Computed values

Crystal & Symmetry & Case & Functional & Remark & Result \\
\hline
Al$_2$Ga$_2$NAs$_3$ & P$\bar{4}$m2 & +1.5% biaxial strain in the (001) plane & GFN1-xTB (tight binding) & - & volume 20.0 Å³ per atom \\
FeMo$_3$ & Pm$\bar{3}$n & - & HISS & - & largest atomic spin magnetic moment 3.219 μ_B; VRH Poisson's ratio 0.321; polycrystalline P-wave velocity 6.357 km s⁻¹; transverse acoustic velocity v$_T$ in polycrystalline form 3.262 km s⁻¹; Debye temperature from elastic wave velocities 443.9 K \\
MoZrSi & I4/mmm & - & PBEsol & - & softest optical mode frequency at q = 0 (negative if unstable) 139.1 cm^-1 \\
Mn$_2$Pd$_3$Co$_4$ & C2/m & - & PBEsol & without LO-TO splitting & highest optical phonon frequency at Γ 259 cm^-1 \\
Cu5Ni3 & Cmmm & - & MACE-MPA-0 (machine-learned potential) & - & formation energy from the elements 0.02 eV/atom \\
PtMo$_3$B$_4$ & Pmmm & +1% uniaxial strain along [100] & PBEsol & - & R at 589 nm 58.74 %; n at 589 nm 3.120; extinction coefficient at 589 nm 3.643; n at 193 nm 1.978; extinction coefficient at 193 nm 2.162 \\
MoTiNb$_2$ & P4/mmm & +0.5% uniaxial strain along [001] & r2SCAN & - & volume 17.1 Å³ per atom \\
Al$_2$Cu$_3$CoHf$_2$ & P3m1 & +1.6% uniaxial strain along [11-20] & r2SCAN+rVV10 & - & volume 14.7 Å³ per atom \\
CsICl$_6$ & R$\bar{3}$ & - & TASK & - & optical absorption threshold at 10 per micron 3.179 eV; R at 589 nm 13.17 %; n at 589 nm 2.139; extinction coefficient at 589 nm 0.000; n at 193 nm 0.000; extinction coefficient at 193 nm 1.120 \\
Zn$_3$SeTe$_2$ & C222 & - & PBEsol & doubtful & harmonic mean of the directional hole effective masses 0.266 m₀ \\
CuCoNb$_2$ & I4/mmm & +3% uniaxial strain along [110] & PBEsol & - & volume 14.3 Å³ per atom \\
NpS2 & P4/nmm & - & r2SCAN & - & volume 20.8 Å³ per atom \\